DFT results

We ran GGA-PBEsol on Ta2NbVO10 (Pm) and found that its calculated E_g is 0.8 eV.
When a freestanding sheet of BiSb₃Se₂Te₄ (#8) (2L) is calculated with LDA, the calculated minimum direct band gap is 0.432 eV.
When NiAs-type SnCu (10-10) (#194) (10.7 Å thick film) is calculated with GGA-PBEsol, the ⟨d_NN⟩ is 2.560 Å, the slab thickness d between the centres of the outermost atoms is 9.093 Å and the shortest interatomic distance is 2.483 Å.
We ran HSE on Na4Ni2AlGaF14 (C2/m) (remark: not the ground state; doubtful: it includes the strain energy of another functional's geometry) and found that its ΔH_mix relative to Na₂NiAlF₇ (Imma) and Na₂NiGaF₇ (Imma) is -0.111 meV/atom.
When an Au(Co) center in IrCoAl₂ (#123) (25% Au doping) is calculated with LDA (remark: doubtful: the run may have ended in a false, metastable or unconverged electronic or spin state), the density of states within about 0.4 eV of the Fermi energy is 0.444 states/eV per atom, the spin polarization near the Fermi level is 0.50 %, the total spin magnetic moment of the cell is 0.209 μ_B and the maximum local spin moment is 0.071 μ_B.
When a Co(Fe) center in LiLa₂FeO₆ (#148) (substitution level 1/4) is calculated with PBEsol+U, the total spin magnetic moment of the cell is 11 μ_B and the maximum local spin moment is 2.798 μ_B.
When a freestanding sheet of CdInAlS₄ is calculated with HSE06@PBE (remark: doubtful), the IP is 6.0 eV.
We ran PET-OMat-S (machine-learned potential) on 3R-LaCuO₂ (11-20) (9.6 Å thick film) and found that its surface energy is 0.7 J m-2.
Experimentally, CuInSe2 (chalcopyrite, I-42d) has a band gap of 1.02 eV (300 K). When CuAu-type CuInSe₂ is calculated with GGA-PBE, the calculated E_g is 0.0 eV.
In experiments on CuTeBr (I41/amd), the optical gap is 1.4 eV (single crystal, 298 K, spectral reflectance). When CuTeBr (Fddd) is calculated with PBE+D3(BJ), the calculated E_g is 0.8 eV.
We ran GGA-PBE on Sc₂Hf₂Cu₃Ag (#107) and found that its density of states within about 0.4 eV of the Fermi energy is 1.004 states/eV per atom.
When a Cr(Cu)⁰ center in CuCrO₂ (#12) (supercell size: 32 atoms) is calculated with GGA-PBEsol (remark: doubtful), the maximum local spin moment is 2.877 μ_B.
When TiSn3O8 (R-3) is calculated with rigid-ion Morse (force field), the atomic volume is 11 Å³/atom.
We ran HSE06@PBE on GeSi3 (C2/m) and found that its calculated E_g is 1.1 eV.
When Cd₂MgZnS₂Se₂ (#42) is calculated with GGA-PBEsol, the hole effective mass (harmonic mean over directions) is 0.282 mₑ and the ΔH_mix relative to CdZnSSe (Pmm2) and CdMgSSe (Pmm2) is 1.198 meV/atom.
When a freestanding sheet of HfZrSe₄ (#12) (thickness 1 layer) is calculated with PBE+D3(BJ), the electron affinity (EA) is 5.1 eV.
When a Ge(Al) center in AlGaMgO₄ (#160) (substitution level 1/4) is calculated with PW91 (remark: doubtful: it includes the strain energy of another functional's geometry), the substitution energy E_sub is 4.3 eV.
We ran PET-OMat-S (machine-learned potential) on Al₃GaN₄ (#221) and found that its atomic volume is 9 Å³/atom.
In the lab, bulk InN (P63mc) shows a band gap of 0.7 eV (300 K, direct). When the (001) surface of rock-salt InN (Fm-3m) (11.8 Å film) is calculated with GGA-PBEsol, the calculated E_g is 0.0 eV.
When a Bi(Ge) center in GeSi₃O₈ (#71) (substitution level 1/4) is calculated with r²SCAN (remark: doubtful), the total spin magnetic moment of the cell is 1 μ_B.
When HfSnSi₂O₈ (#119) is calculated with GGA-PBE, the cell length a is 6.608 Å, the lattice parameter c is 6.055 Å, the ρ is 6.046 g/cm^3, the ⟨d_NN⟩ is 1.724 Å and the mean separation ⟨d⟩ between tin and its 8 closest neighbors is 2.214 Å.
We ran PBE+U on KNa₂CoF₆ (#225) (remark: doubtful) and found that its density of states within about 0.4 eV of the Fermi energy is 0.383 states/eV per atom and its spin polarization near the Fermi level is -100 %.
When L12 FeNi₃ is calculated with GGA-PBE (remark: doubtful: it includes the strain energy of another functional's geometry), the mixing enthalpy (reference states: Fe and Ni, both in space group Fm-3m) is -130.7 meV/atom.
When the (11-20) surface of IrCoNiSi6 (P3m1) (5.8 Å film) is calculated with GGA-PBEsol, the density of states within about 0.2 eV of the Fermi energy is 0.429 states/eV per atom.
When a freestanding sheet of HfTiN₂Cl₂ (#11) (2L) is calculated with rSCAN, the electron affinity (EA) is 5.2 eV.
When a sheet of Nb2W2MoS10 (Cm) (2 layers) is calculated with rVV10, the work function is 6.0 eV.
We ran PET-MAD-S 1.6 (machine-learned potential) on PbSnSTe (11-20) (#160) (6.5 Å thick film) and found that its surface energy is 0.4 J m-2.
When PtNiSi (1 0 0) (#119) (9.7 Å thick film) is calculated with PW91 (remark: doubtful: it includes the strain energy of another functional's geometry), the surface energy is 1.4 J m-2.
When BiSbBr₆ (#5) is calculated with r2SCAN+D3(BJ) (remark: doubtful: it includes the strain energy of another functional's geometry), the enthalpy of formation is -1.0 eV atom⁻¹.
When Al₂CTe (11-20) (#160) (7.3 Å thick film) is calculated with GGA-PBE, the calculated E_g is 0.8 eV.
We ran GGA-PBEsol on a P(Si) center (site 2 of 5) in Pb₃Si₅ (#25) (substitution level 1/20) and found that its density of states within about 0.4 eV of the Fermi energy is 0.368 states/eV per atom.
When a sheet of Sb4SeS5 is calculated with PBEsol+D3(BJ) (remark: doubtful), the electron affinity (EA) is 4.6 eV.